[Bi(C$_2$H$_6$O$_7$P$_2$)(H$_2$O)$_6$]⁺ in aqueous solution, dodecahedral, singlet, ligand bound by 2 phosphoryl O, protonated at alcohol O and phosphoryl O ×2; ligand, in any protonation state: 1-hydroxyethane-1,1-diphosphonate | B3LYP-D4/C-PCM with no outer waters | largest harmonic vibrational wave number ν̃: 3831 cm⁻¹
aqueous-phase [WO$_2$F(OH)(H$_2$O)$_2$], distorted octahedron, spin multiplicity 1 | B3LYP-D4/C-PCM with no outer waters | largest harmonic vibrational wave number ν̃: 3817 cm⁻¹
aqueous [Sc(HO2)(OH)(H2O)4]⁺, distorted pentagonal bipyramidal, singlet, ligand bound by 1 O and 1 OH, protonated at coordinated O; ligand, in any protonation state: peroxide | B3LYP-D4/C-PCM with no outer waters | largest harmonic vibrational wave number ν̃: 3836 cm⁻¹
aqueous-phase [In(C$_6$H$_6$NO$_6$)(H$_2$O)$_3$], capped octahedral, singlet, ligand bound by 1 amine N and 3 carboxyl O; ligand, in any protonation state: nitrilotriacetate | B3LYP-D4/C-PCM with no outer waters | largest harmonic vibrational wave number ν̃: 3815 cm⁻¹
aqueous species Cr(C$_2$H$_7$NO)(H$_2$O)$_5$³⁺, octahedral, quartet, ligand bound by 1 alcohol O, protonated at amine N; ligand, in any protonation state: ethanolamine | B3LYP-D4/C-PCM with no outer waters | largest harmonic vibrational wave number ν̃: 3803 cm⁻¹
water-solvated anion C$_5$H$_7$O$_2$⁻, singlet; ligand, in any protonation state: acetylacetonate | B3LYP-D4/C-PCM with no outer waters | largest harmonic vibrational wave number ν̃: 3164 cm⁻¹
Zr(C$_2$H$_6$O$_7$P$_2$)(H$_2$O)$_6$²⁺ (aq), square antiprismatic, singlet, ligand bound by 2 phosphoryl O, protonated at alcohol O and phosphoryl O ×2; ligand, in any protonation state: 1-hydroxyethane-1,1-diphosphonate | B3LYP-D4/C-PCM with no outer waters | largest harmonic vibrational wave number ν̃: 3818 cm⁻¹
[Mn(C$_6$H$_4$N$_3$)(H$_2$O)$_5$]⁺ in aqueous solution, octahedral, sextet, ligand bound by 1 ring N; ligand, in any protonation state: benzotriazole | B3LYP-D4/C-PCM with no outer waters (remark: a structure keeps a stray imaginary mode) | largest harmonic vibrational wave number ν̃: 3831 cm⁻¹
water-solvated C$_3$H$_3$NS, singlet; ligand, in any protonation state: thiazole | B3LYP-D4/C-PCM with no outer waters | largest harmonic vibrational wave number ν̃: 3257 cm⁻¹
aqueous C2H3N3, singlet, protonated at ring N; ligand, in any protonation state: 1,2,4-triazole | B3LYP-D4/C-PCM with no outer waters | largest harmonic vibrational wave number ν̃: 3591 cm⁻¹
[Y(C$_2$H$_5$O$_7$P$_2$)(OH)(H$_2$O)$_6$]⁻ anion in water, dodecahedral, singlet, ligand bound by 1 phosphoryl O, protonated at alcohol O and phosphoryl O; ligand, in any protonation state: 1-hydroxyethane-1,1-diphosphonate | B3LYP-D4/C-PCM with no outer waters | largest harmonic vibrational wave number ν̃: 3843 cm⁻¹
[HfCl$_5$(H$_2$O)]⁻ anion in water, octahedral coordination, spin singlet | B3LYP-D4/C-PCM with no outer waters | largest harmonic vibrational wave number ν̃: 3811 cm⁻¹
aqueous [VF4(H2O)2]⁻, octahedral, triplet | B3LYP-D4/C-PCM with no outer waters | largest harmonic vibrational wave number ν̃: 3831 cm⁻¹
aqueous [Zn(C3H3NS)(H2O)5]²⁺, octahedral, singlet, ligand bound by 1 ring N; ligand, in any protonation state: thiazole | B3LYP-D4/C-PCM with no outer waters | largest harmonic vibrational wave number ν̃: 3826 cm⁻¹
[Sn(C$_6$H$_4$O$_2$)(OH)$_2$]²⁻ in aqueous solution, distorted seesaw, singlet, ligand bound by 2 phenolic O; ligand, in any protonation state: catecholate | B3LYP-D4/C-PCM with no outer waters | largest harmonic vibrational wave number ν̃: 3793 cm⁻¹
aqueous-phase [RuO(HO$_2$)(O$_2$)(OH)(H$_2$O)], trigonal bipyramidal, triplet, ligand bound by 2 O, protonated at O; ligand, in any protonation state: peroxide | B3LYP-D4/C-PCM with no outer waters (remark: a ligand is largely a radical, so the oxidation state is only formal) | largest harmonic vibrational wave number ν̃: 3758 cm⁻¹
aqueous-phase [As(C$_2$H$_4$NO$_2$)(OH)$_2$], seesaw, singlet, ligand bound by 1 amine N and 1 carboxyl O; ligand, in any protonation state: glycinate | B3LYP-D4/C-PCM with no outer waters | largest harmonic vibrational wave number ν̃: 3763 cm⁻¹
aqueous C6H6NO6³⁻, singlet; ligand, in any protonation state: nitrilotriacetate | B3LYP-D4/C-PCM with no outer waters | largest harmonic vibrational wave number ν̃: 3073 cm⁻¹
aqueous [TiCl6]²⁻, octahedral, singlet | B3LYP-D4/C-PCM with no outer waters | largest harmonic vibrational wave number ν̃: 305 cm⁻¹
Co(CH$_5$N)(H$_2$O)$_5$²⁺ (aq), octahedral, quartet, ligand bound by 1 amine N; ligand, in any protonation state: methylamine | B3LYP-D4/C-PCM with no outer waters | largest harmonic vibrational wave number ν̃: 3832 cm⁻¹
aqueous-phase [Zn(C$_6$H$_6$O$_7$)(H$_2$O)$_3$], octahedral, singlet, ligand bound by 1 alcohol OH and 2 carboxyl O, protonated at carboxyl O and coordinated alcohol O; ligand, in any protonation state: citrate | B3LYP-D4/C-PCM with no outer waters | largest harmonic vibrational wave number ν̃: 3827 cm⁻¹
aqueous [Ni(OH)(H2O)5]²⁺, octahedral, quartet | B3LYP-D4/C-PCM with no outer waters (remark: a ligand is largely a radical, so the oxidation state is only formal) | largest harmonic vibrational wave number ν̃: 3815 cm⁻¹
aqueous-phase [La(OH)$_3$(H$_2$O)$_4$], roughly pentagonal bipyramidal, singlet | B3LYP-D4/C-PCM with no outer waters | largest harmonic vibrational wave number ν̃: 3825 cm⁻¹
[BiCl$_5$(H$_2$O)]²⁻ in aqueous solution, octahedral coordination, spin singlet | B3LYP-D4/C-PCM with no outer waters | largest harmonic vibrational wave number ν̃: 3823 cm⁻¹
Ru(HO$_2$)$_2$(H$_2$O)$_4$²⁺ (aq), octahedral, singlet, ligand bound by 2 O, protonated at O ×2; ligand, in any protonation state: peroxide | B3LYP-D4/C-PCM with no outer waters | largest harmonic vibrational wave number ν̃: 3781 cm⁻¹
[GeCl(H$_2$O)$_2$]⁺ in aqueous solution, trigonal-pyramidal coordination, total spin 0 | B3LYP-D4/C-PCM with no outer waters | largest harmonic vibrational wave number ν̃: 3756 cm⁻¹
Sn(C$_2$H$_8$N$_2$)(H$_2$O)$_2$²⁺ (aq), distorted seesaw, singlet, ligand bound by 2 amine N; ligand, in any protonation state: ethylenediamine | B3LYP-D4/C-PCM with no outer waters | largest harmonic vibrational wave number ν̃: 3821 cm⁻¹
Fe(C$_2$H$_3$N$_3$)(H$_2$O)$_5$²⁺ (aq), octahedral, quintet, ligand bound by 1 ring N, protonated at ring N; ligand, in any protonation state: 1,2,4-triazole | B3LYP-D4/C-PCM with no outer waters | largest harmonic vibrational wave number ν̃: 3833 cm⁻¹
aqueous species Ru(C$_2$H$_3$N$_3$)(H$_2$O)$_5$³⁺, octahedral, doublet, ligand bound by 1 ring N, protonated at ring N; ligand, in any protonation state: 1,2,4-triazole | B3LYP-D4/C-PCM with no outer waters | largest harmonic vibrational wave number ν̃: 3786 cm⁻¹
[Sr(C$_2$H$_3$O$_2$)(H$_2$O)$_8$]⁺ in aqueous solution, capped square antiprismatic, singlet, ligand bound by 1 carboxyl O; ligand, in any protonation state: acetate | B3LYP-D4/C-PCM with no outer waters | largest harmonic vibrational wave number ν̃: 3850 cm⁻¹
[MoCl$_2$(H$_2$O)$_4$]⁺ in aqueous solution, octahedral coordination, spin quartet | B3LYP-D4/C-PCM with no outer waters | largest harmonic vibrational wave number ν̃: 3788 cm⁻¹
[NbOF$_3$(OH)$_2$]²⁻ in aqueous solution, octahedral coordination, spin singlet | B3LYP-D4/C-PCM with no outer waters | largest harmonic vibrational wave number ν̃: 3802 cm⁻¹